{"compound": "Ba4Li8SnBiAs6", "space_group": "I-42m", "method": "PET-OMat-S (machine-learned potential)", "remark": "without LO-TO splitting", "highest-frequency Γ mode without LO–TO splitting [cm⁻¹]": 386}
{"compound": "AlBN2", "space_group": "P-4m2", "system": "+3% biaxial strain in the (110) plane", "method": "GLLB-SC", "computed energy gap [eV]": 4.52}
{"compound": "Ga2Os", "space_group": "Fddd", "method": "PBEsol", "average electron effective mass [mₑ]": 2.03}
{"compound": "C6TiZr5", "space_group": "C2/m", "method": "PBEsol", "mean atomic volume [Å³ per atom]": 12.3}
{"compound": "Br2I4K2Nb", "space_group": "I4/mmm", "method": "r2SCAN", "near-Fermi-level density of states (DOS, window half-width ≈ 0.2 eV) [states/eV per atom]": 0.774}
{"compound": "Al2BaCaO5", "space_group": "Cm", "system": "on the lattice of SrCaAl2O5", "method": "r2SCAN", "computed energy gap [eV]": 3.31}
{"compound": "CoFe2Ni4", "space_group": "Imm2", "system": "on the lattice of Fe2PtNi4", "method": "PBEsol", "near-Fermi-level density of states (DOS, window half-width ≈ 0.2 eV) [states/eV per atom]": 1.068, "degree of spin polarisation around E_F [%]": -69.32, "maximum atom-resolved spin moment [μB]": 2.773}
{"compound": "indium digermanate (In2Ge2O7)", "space_group": "P4_32_12", "system": "on the lattice of Y2Ge2O7", "method": "HSE06", "computed energy gap [eV]": 3.02, "experimental value": "unstrained In2Ge2O7 (C2/m): band gap = 4.43 eV"}
{"compound": "WMoRu5Ir", "space_group": "C2", "method": "PBEsol", "computed energy gap [eV]": 0.00}
{"compound": "GaY", "space_group": "Cmcm", "system": "+2% uniaxial strain along [100]", "method": "r2SCAN", "near-Fermi-level density of states (DOS, window half-width ≈ 0.2 eV) [states/eV per atom]": 0.725, "mean Fermi speed [10⁵ m/s]": 3.135, "strain energy [meV/atom]": 2.805, "uniaxial stress σ (positive in tension) [GPa]": 1.833}
{"compound": "NbSn", "space_group": "I4/mmm", "system": "-0.8% uniaxial strain along [001]", "method": "PBEsol+DMFT", "computed energy gap [eV]": 0.00}
{"compound": "CuIn3O", "space_group": "P4/mbm", "method": "r2SCAN-L", "optical reflectivity at a wavelength of 589 nm [%]": 67.25, "real refractive index (589 nm)": 2.018, "imaginary refractive index (589 nm)": 3.942, "real refractive index (193 nm)": 0.808, "imaginary refractive index (193 nm)": 1.701}
{"compound": "Al5GaIr6", "space_group": "Cmmm", "method": "PBEsol", "remark": "without LO-TO splitting", "highest-frequency Γ mode without LO–TO splitting [cm⁻¹]": 419}
{"compound": "Nb2O8Pb3", "space_group": "R-3m", "method": "optB88-vdW", "hole effective mass (harmonic mean over directions) [mₑ]": 0.929}
{"compound": "CuAlSiO4", "space_group": "I-4", "method": "SevenNet-0+D3(BJ) (machine-learned potential)", "remark": "without LO-TO splitting", "highest-frequency Γ mode without LO–TO splitting [cm⁻¹]": 895}
{"compound": "wurtzite zinc telluride", "method": "PBEsol", "elastic constant C13 [GPa]": 27.51, "elastic constant C33 [GPa]": 100.0, "elastic constant C44 [GPa]": 19.52, "Poisson's ratio (Voigt–Reuss–Hill average)": 0.297, "aggregate compressional wave velocity V_P [km/s]": 3.787, "transverse acoustic velocity v_T in polycrystalline form [km/s]": 2.034, "experimental value": "ZnTe (F-43m): Poisson's ratio = 0.31, longitudinal speed of sound = 3.8 km/s (298 K)"}